compound & system & method & remark & result \\
\hline
the transition state of the gas-phase reaction Hf(CH3O)(MeCp)2(CH3) + SiH(NH2)3 → HfH(CH3O)(MeCp)(CH3) + Si(NH2)3(cyclo[C(CH3)CHCHCHCH]) & singlet path; second reactant: a molecular model of a hydride on nitride; surface modeled: silicon nitride & ωB97X-D3(BJ) & another of the model's groups binds in the highest saddle, which may lie too low & distance between the Hf and C atoms of the bond being broken 2.74 Å; order of the breaking hafnium-carbon bond from Mayer analysis 0.42; distance between the Si and H atoms of the bond being broken 1.57 Å; order of the breaking silicon-hydrogen bond from Mayer analysis 0.71; bond-forming Hf···H distance 2.33 Å; Mayer bond order (MBO) of the Hf–H bond being formed 0.25 \\
gas-phase reaction Hf(CH3O)(MeCp)2(CH3) + Si(O)(OSiH3)2 → Hf(OSi(OSiH3)2(cyclo[C(CH3)CHCHCHCH]))(CH3O)(MeCp)(CH3) & second reactant: a molecular model of a silanone, which is an Si=O; surface modeled: silica & ωB97X-D3(BJ) & - & Hf–C distance in the product (broken bond) 3.56 Å; Mayer's bond order for the ruptured hafnium-carbon bond in the reaction product 0.09; d(Hf–O) of the new bond in the product 1.98 Å; Hf-O Mayer BO (bond formed, product) 0.87; d(Si–C) of the new bond in the product 1.89 Å; Si-C Mayer BO (bond formed, product) 0.92 \\